Calculated properties

Within r2SCAN meta-GGA, tetragonal beryllium zinc sulfide BeZnS₂ in P4̄m2 is found to have a formation energy of -1.1 eV/atom.
Within r²SCAN0, monoclinic BiPS₂I₂ in Pm is found to have a computed direct band gap of 2.456 eV.
monoclinic sodium magnesium titanium telluride Na₂MgTiTe₄ in P2/m was studied in PET-OMAD-S (machine-learned potential), where its lowest zone-center optical phonon frequency (negative if imaginary) equals 39.38 cm-1.
Within r²SCAN-L, monoclinic CdCu₂GeTeSe₃ in Cm is found to have a computed energy gap of 0.0 eV.